r2SCAN+rVV10 shifted to the HSE06 gap run on K2PmInCl6 (space group R3, No. 146) finished: refractive index at 589 nm (E ⊥ c) = 1.78, c-axis refractive index at 589 nm = 1.77
r2SCAN run on Hf2TaRh (space group P4/mmm, No. 123) finished: DOS(E_F) (with SOC) = 0.69 per eV per atom, cohesive energy with SOC = 6.66 eV/atom
r2SCAN run on LaPd4In6 (space group P-6m2, No. 187) finished: Re(ε) at 633 nm = -10, imaginary part of the dielectric constant at a wavelength of 633 nm = 16
r2SCAN run on CaY2Cu2Al7 (space group R-3m, No. 166) finished: V_zz(Ca) = 0.98 ×10²¹ V/m², asymmetry parameter of the electric field gradient at Ca = 0.00, magnitude of C_Q(Ca) = 0.963 MHz, highest nuclear quadrupole resonance frequency of calcium = 0.206 MHz, V_zz(Y) = 2.01 ×10²¹ V/m², asymmetry parameter of the electric field gradient at Y = 0.00
r2SCAN+rVV10 run on Ba2ZnZrSe5 (space group Cmc21) finished: hole effective mass along the a axis = 1.2 m₀, m_h* along c = 1.2 m₀, hole effective mass along the b axis = 1.4 m₀
r2SCAN+rVV10 run on C8H7NdO9 (space group P-1, No. 2) finished: modulus of rigidity = 21.7 GPa, E-modulus = 55.0 GPa, Poisson ratio = 0.27, density = 2.74 g cm⁻³, inverse volume compressibility = 38.5 GPa, universal anisotropic index = 1.8
r2SCAN run on Ni6Sb (space group R-3m, No. 166) finished: imaginary dielectric function ε_2 (interband only) at 0.5 eV = 108, imaginary dielectric function ε_2 (interband only) at 0.75 eV = 54, imaginary dielectric function ε_2 (interband only) at 1 eV = 37, imaginary dielectric function ε_2 (interband only) at 1.25 eV = 25, imaginary dielectric function ε_2 (interband only) at 1.5 eV = 19, imaginary dielectric function ε_2 (interband only) at 2 eV = 17
r2SCAN+rVV10 run on KMg4Sb3 (space group P4/mmm) finished: energy offset between the first and second valence bands = 0.18 eV
r2SCAN+rVV10 run on C12H10O2 (space group P21/c, No. 14) finished: theoretical band gap = 2.54 eV
r2SCAN run on Rb4K3F8 (space group C2/m, No. 12) finished: average Bader volume per Rb atom = 25.5 Å^3, average Bader volume per K atom = 21.0 Å^3, average Bader volume per F atom = 18.9 Å^3
r2SCAN+rVV10 run on Cs2BaI4 (space group C2/m, No. 12) finished: electron mass parallel to the b-axis = 0.42 m₀, electron effective mass along a direction 8° from [100] = 0.53 m₀, m_e* (8° from c*) = 2.9 m₀
r2SCAN run on YAu6In2 (space group C2/m, No. 12) finished: ħω_p (intraband, unscreened) = 4.92 eV, smallest eigenvalue of the unscreened plasma frequency tensor = 4.60 eV, position of the lowest plasmon resonance = 10.32 eV, plasmonic quality factor −ε_1/ε_2 at 633 nm = 0.77, fraction of incident sunlight absorbed by an opaque specimen = 30 %, visible light transmittance of a 10 nm film = 23 %